Calculated properties

Ti₃Cr₂N₅ (space group C2/m) was studied in r²SCAN, where its mean distance from Cr to its 6 nearest neighbours equals 2.082 Å.